Task: estimate the hybrid DFT (HSE06) result for the (11$\bar{2}$0) intermetallic CoNi$_2$Cu surface [R$\bar{3}$m] (film 7.4 angstroms in thickness).
Answer: calculated VBM–CBM gap 0.00 eV

Q: What does hybrid DFT (HSE06) give for a neutral vacant tellurium site (Va$_\text{Te}$) (7-fold site) in strontium telluride (SrTe$_2$) [Pnma] (supercell of 24 atoms, under strontium-rich conditions) (remark: doubtful: it includes the strain energy of another functional's geometry)?
A: The formation energy is -0.69 eV.

Q: What does hybrid DFT (HSE06) give for the (11$\bar{2}$0) surface plane of cesium potassium gold arsenide (Cs$_3$K$_2$AuAs$_2$) [R$\bar{3}$m] (film 8.9 angstroms in thickness)?
A: The calculated VBM–CBM gap is 0.47 eV.

Task: estimate the hybrid DFT (HSE06) result for a nanosheet of C$_3$NH$_5$Br.
Answer: E$_{vac}$ − E$_{CBM}$ 2.48 eV

Task: estimate the MACE-MPA-0 (machine-learned potential) result for the (110) surface of Fe2CoPtNi2 [P4mm] (7.3 Å film).
Answer: specific surface energy 2.21 J m-2

Q: What does rigid-ion Morse (force field) give for Si3GeO8 [P21212]?
A: The atomic volume is 14.6 Å³ per atom.

Q: What does r2SCAN+rVV10 give for a rhenium-on-hafnium substitution (Re$_\text{Hf}$) in tetragonal SrHfO$_3$ (1 out of 8)?
A: The total spin magnetic moment of the cell is 3 Bohr magnetons and the maximum site-projected spin moment is 1.679 Bohr magnetons.

Q: What does PET-OMat-S (machine-learned potential) give for an arsenic-on-selenium substitution (As$_\text{Se}$) in TaW$_3$S$_6$Se$_2$ [Pmm2] (1 out of 4) (remark: doubtful: it includes the strain energy of another functional's geometry)?
A: The substitution energy is 1.65 eV.